r2SCAN meta-GGA run on GaCu4Y2Ge3 (P-4m2, tetragonal) finished: electrons per atom (filled shells, Y 4d) = 2.2, band centre from the Fermi level (filled shells, Y 4d) = -2.69 eV, electrons per atom (filled shells, Cu 3d) = 9.7, band centre from the Fermi level (filled shells, Cu 3d) = -3.68 eV, electrons per atom (filled shells, Ga 4s) = 1.2, band centre from the Fermi level (filled shells, Ga 4s) = -6.84 eV
r2SCAN meta-GGA run on Sc3Rh7P4 (C2/m) finished: electrons per atom (filled shells, Sc 3d) = 1.8, band centre from the Fermi level (filled shells, Sc 3d) = -2.73 eV, electrons per atom (filled shells, Rh 4d) = 8.2, band centre from the Fermi level (filled shells, Rh 4d) = -3.22 eV, electrons per atom (filled shells, P 3p) = 3.6, band centre from the Fermi level (filled shells, P 3p) = -5.29 eV
r2SCAN meta-GGA run on Ni15FeMn4 (P4/mmm, tetragonal) finished: electrons per atom (filled shells, Mn 3d) = 5.7, band centre from the Fermi level (filled shells, Mn 3d) = -2.53 eV, electrons per atom (filled shells, Fe 3d) = 6.6, band centre from the Fermi level (filled shells, Fe 3d) = -3.63 eV, electrons per atom (filled shells, Ni 3d) = 8.8, band centre from the Fermi level (filled shells, Ni 3d) = -2.18 eV
r2SCAN meta-GGA run on Zr2BC (Cmcm, orthorhombic) finished: electrons per atom (filled shells, Zr 4d) = 2.8, electrons per atom (filled shells, B 2p) = 2.5, band centre from the Fermi level (filled shells, B 2p) = -3.08 eV, electrons per atom (filled shells, C 2p) = 3.3, band centre from the Fermi level (filled shells, C 2p) = -2.73 eV
r2SCAN+U run on FeTe6O13 (P-1) finished: electrons per atom (filled shells, Fe 3d) = 6.1, band centre from the valence band top (filled shells, Fe 3d) = -3.26 eV, electrons per atom (filled shells, Te 5s) = 1.4, band centre from the valence band top (filled shells, Te 5s) = -9.58 eV, electrons per atom (filled shells, Te 5p) = 1.9, band centre from the valence band top (filled shells, Te 5p) = -5.73 eV
r2SCAN+rVV10 run on SrPd2Bi (R-3m) finished: electrons per atom (filled shells, Pd 4d) = 9.5, band centre from the Fermi level (filled shells, Pd 4d) = -2.78 eV, electrons per atom (filled shells, Bi 6s) = 1.7, band centre from the Fermi level (filled shells, Bi 6s) = -11.47 eV, electrons per atom (filled shells, Bi 6p) = 3.8, band centre from the Fermi level (filled shells, Bi 6p) = -3.06 eV
r2SCAN meta-GGA run on InSc6As2Se3 (C2/m, monoclinic) finished: electrons per atom (filled shells, Sc 3d) = 1.9, band centre from the Fermi level (filled shells, Sc 3d) = -2.84 eV, electrons per atom (filled shells, In 5s) = 1.3, band centre from the Fermi level (filled shells, In 5s) = -5.75 eV, electrons per atom (filled shells, In 5p) = 2.6, band centre from the Fermi level (filled shells, In 5p) = -1.60 eV
r2SCAN+rVV10 run on TlCuHfTe2Se (Cmcm) finished: electrons per atom (filled shells, Tl 6s) = 1.9, band centre from the valence band top (filled shells, Tl 6s) = -5.41 eV, electrons per atom (filled shells, Tl 6p) = 1.1, electrons per atom (filled shells, Cu 3d) = 9.7, band centre from the valence band top (filled shells, Cu 3d) = -2.74 eV, electrons per atom (filled shells, Hf 5d) = 2.8
r2SCAN+U run on CoAuF5 (C2/c) finished: electrons per atom (filled shells, Co 3d) = 7.1, band centre from the valence band top (filled shells, Co 3d) = -2.34 eV, electrons per atom (filled shells, Au 5d) = 8.7, band centre from the valence band top (filled shells, Au 5d) = -3.92 eV, electrons per atom (filled shells, F 2p) = 5.6, band centre from the valence band top (filled shells, F 2p) = -4.15 eV
r2SCAN+rVV10 run on C16H14CoN8 (P2_1/c, monoclinic) finished: electrons per atom (filled shells, Co 3d) = 7.2, band centre from the valence band top (filled shells, Co 3d) = -2.01 eV, electrons per atom (filled shells, C 2p) = 2.6, band centre from the valence band top (filled shells, C 2p) = -5.63 eV, electrons per atom (filled shells, N 2p) = 3.5, band centre from the valence band top (filled shells, N 2p) = -4.59 eV
r2SCAN meta-GGA run on NiCoZr2 (P-1, triclinic) finished: electrons per atom (filled shells, Zr 4d) = 3.2, band centre from the Fermi level (filled shells, Zr 4d) = -2.24 eV, electrons per atom (filled shells, Co 3d) = 7.9, band centre from the Fermi level (filled shells, Co 3d) = -1.94 eV, electrons per atom (filled shells, Ni 3d) = 8.8, band centre from the Fermi level (filled shells, Ni 3d) = -2.29 eV
r2SCAN meta-GGA run on RuBaN3 (Cmcm, orthorhombic) finished: electrons per atom (filled shells, Ba 5p) = 6.0, band centre from the Fermi level (filled shells, Ba 5p) = -13.96 eV, electrons per atom (filled shells, Ru 4d) = 6.4, band centre from the Fermi level (filled shells, Ru 4d) = -3.80 eV, electrons per atom (filled shells, N 2p) = 3.6, band centre from the Fermi level (filled shells, N 2p) = -5.79 eV
r2SCAN+U+rVV10 run on CuGa2Se4O12 (P2_1/c, monoclinic) finished: electrons per atom (filled shells, Cu 3d) = 9.2, band centre from the valence band top (filled shells, Cu 3d) = -3.09 eV, electrons per atom (filled shells, Ga 4s) = 0.5, band centre from the valence band top (filled shells, Ga 4s) = -6.75 eV, electrons per atom (filled shells, Ga 4p) = 0.8, band centre from the valence band top (filled shells, Ga 4p) = -4.66 eV
r2SCAN meta-GGA run on Bi2PtFeZr2 (I-42d, tetragonal) finished: electrons per atom (filled shells, Bi 6s) = 1.6, band centre from the valence band top (filled shells, Bi 6s) = -11.68 eV, electrons per atom (filled shells, Bi 6p) = 3.6, band centre from the valence band top (filled shells, Bi 6p) = -3.47 eV
r2SCAN meta-GGA run on IrCoCaB2 (I-4m2, tetragonal) finished: electrons per atom (filled shells, Co 3d) = 7.9, band centre from the Fermi level (filled shells, Co 3d) = -1.96 eV, electrons per atom (filled shells, Ir 5d) = 7.9, band centre from the Fermi level (filled shells, Ir 5d) = -4.40 eV, electrons per atom (filled shells, B 2p) = 2.6, band centre from the Fermi level (filled shells, B 2p) = -3.95 eV
r2SCAN meta-GGA run on Ag4Mg4Ba3 (Immm, orthorhombic) finished: electrons per atom (filled shells, Ba 5p) = 6.0, band centre from the Fermi level (filled shells, Ba 5p) = -14.21 eV, electrons per atom (filled shells, Ag 4d) = 9.9, band centre from the Fermi level (filled shells, Ag 4d) = -5.11 eV
r2SCAN+rVV10 run on MnTeI (Pmmn) finished: electrons per atom (filled shells, I 5p) = 5.4, band centre from the Fermi level (filled shells, I 5p) = -2.86 eV
r2SCAN+U run on Sc2AlMoO6 (R3) finished: electrons per atom (filled shells, Sc 3d) = 1.2, band centre from the valence band top (filled shells, Sc 3d) = -3.97 eV, electrons per atom (filled shells, Al 3p) = 0.6, band centre from the valence band top (filled shells, Al 3p) = -5.08 eV, electrons per atom (filled shells, Mo 4d) = 4.1, band centre from the valence band top (filled shells, Mo 4d) = -2.70 eV
r2SCAN meta-GGA run on In4AgZr5 (P4/mmm, tetragonal) finished: electrons per atom (filled shells, In 5p) = 2.3, band centre from the Fermi level (filled shells, In 5p) = -2.82 eV
r2SCAN+rVV10 run on AgRb2AsS4 (P-1, triclinic) finished: electrons per atom (filled shells, As 4p) = 2.7, electrons per atom (filled shells, S 3p) = 4.8, band centre from the valence band top (filled shells, S 3p) = -2.05 eV
r2SCAN meta-GGA run on Al12Mo (Im-3, cubic) finished: electrons per atom (filled shells, Mo 4d) = 5.9, band centre from the Fermi level (filled shells, Mo 4d) = -2.20 eV, electrons per atom (filled shells, Al 3p) = 2.1, band centre from the Fermi level (filled shells, Al 3p) = -3.86 eV
r2SCAN meta-GGA run on La3RuPt (Pnma) finished: electrons per atom (filled shells, Pt 5d) = 8.9, band centre from the Fermi level (filled shells, Pt 5d) = -3.37 eV
r2SCAN meta-GGA run on In3AgPt2La3 (P-62m, hexagonal) finished: electrons per atom (filled shells, Ag 4d) = 9.7, band centre from the Fermi level (filled shells, Ag 4d) = -5.36 eV, electrons per atom (filled shells, In 5s) = 1.2, band centre from the Fermi level (filled shells, In 5s) = -5.50 eV, electrons per atom (filled shells, In 5p) = 2.1, band centre from the Fermi level (filled shells, In 5p) = -2.18 eV
r2SCAN+rVV10 run on AgCuGa2Te2Se2 (C2) finished: electrons per atom (filled shells, Ag 4d) = 9.9, band centre from the valence band top (filled shells, Ag 4d) = -3.91 eV, electrons per atom (filled shells, Cu 3d) = 9.8, band centre from the valence band top (filled shells, Cu 3d) = -1.91 eV, electrons per atom (filled shells, Ga 4s) = 1.1, band centre from the valence band top (filled shells, Ga 4s) = -7.48 eV
r2SCAN meta-GGA run on Sr6In5Sn (Cmmm) finished: electrons per atom (filled shells, In 5s) = 1.6, band centre from the Fermi level (filled shells, In 5s) = -5.17 eV, electrons per atom (filled shells, In 5p) = 2.6, band centre from the Fermi level (filled shells, In 5p) = -1.25 eV, electrons per atom (filled shells, Sn 5s) = 1.7, band centre from the Fermi level (filled shells, Sn 5s) = -6.93 eV
r2SCAN meta-GGA run on CuBa2IO6 (I4/mmm, tetragonal) finished: electrons per atom (filled shells, O 2p) = 5.0, band centre from the Fermi level (filled shells, O 2p) = -3.81 eV
r2SCAN meta-GGA run on Rh2PtK2O6 (C2/m, monoclinic) finished: electrons per atom (filled shells, K 3p) = 5.9, band centre from the valence band top (filled shells, K 3p) = -13.72 eV, electrons per atom (filled shells, Pt 5d) = 7.7, band centre from the valence band top (filled shells, Pt 5d) = -4.16 eV, electrons per atom (filled shells, Rh 4d) = 7.3, band centre from the valence band top (filled shells, Rh 4d) = -2.23 eV
r2SCAN meta-GGA run on Ta2W2O11 (C2) finished: electrons per atom (filled shells, Ta 5d) = 2.3, band centre from the valence band top (filled shells, Ta 5d) = -3.85 eV, electrons per atom (filled shells, W 5d) = 3.0, band centre from the valence band top (filled shells, W 5d) = -4.76 eV, electrons per atom (filled shells, O 2p) = 4.8, band centre from the valence band top (filled shells, O 2p) = -2.89 eV
r2SCAN meta-GGA run on SnInSr2 (P2_1/m, monoclinic) finished: electrons per atom (filled shells, Sn 5p) = 3.6, band centre from the Fermi level (filled shells, Sn 5p) = -1.54 eV
r2SCAN meta-GGA run on Ba3Ir2Ga (P21/c) finished: electrons per atom (filled shells, Ga 4p) = 2.6, band centre from the Fermi level (filled shells, Ga 4p) = -2.10 eV
r2SCAN+rVV10 run on Ho6CoBi2 (P-62m) finished: electrons per atom (filled shells, Bi 6p) = 3.7, band centre from the Fermi level (filled shells, Bi 6p) = -3.04 eV
r2SCAN meta-GGA run on Nb4Ta2Si3C3 (C2/c, monoclinic) finished: electrons per atom (filled shells, Ta 5d) = 4.0, band centre from the Fermi level (filled shells, Ta 5d) = -3.71 eV, electrons per atom (filled shells, Nb 4d) = 4.2, band centre from the Fermi level (filled shells, Nb 4d) = -3.50 eV, electrons per atom (filled shells, Si 3p) = 2.8, band centre from the Fermi level (filled shells, Si 3p) = -3.42 eV